Calculated properties

With DD-PBE0, we obtain for an interstitial O2 molecule in 4:2:3 amorphous In-Ga-Zn oxide (ratio In:Ga:Zn) (mean over sites beside voids, Fermi level at the conduction band minimum, against O2 gas) (remark: a learned potential made the glass; not checked against measurements, and a related check on crystals missed; without dispersion) a formation energy at charge -1 of 0.22 eV, a formation energy at charge -2 of -0.42 eV and a formation energy at charge 0 of 1.36 eV.
With HISS, we obtain for self-trapped holes (a peroxide at charge +2) in amorphous In-Ga-Zn oxide (In:Ga:Zn = 1:1:2) (mean over sites at the top of the valence band, Fermi level at the conduction band minimum, against the perfect film) (remark: a learned potential made the glass; not checked against measurements, and a related check on crystals missed) a formation energy at charge +2 of 4.67 eV.
Calculations on Si(CH3)(OC(CH3)(CHC(CH3)(O)))(ads) on Mo(110) with RPBE//rev-vdW-DF2 (remark: the same calculation in rev-vdW-DF2 missed its lab check) yield a formation energy relative to CH4(g), SiH4(g), H2O(g) and H2(g) of 4.86 eV.
Calculations on CCHCH(O)CHCCC on Ru(10-11) with RPBE//rev-vdW-DF2 (remark: the same calculation in rev-vdW-DF2 missed its lab check) yield a formation energy taking CH4(g), H2O(g) and H2(g) as reference states of 9.84 eV.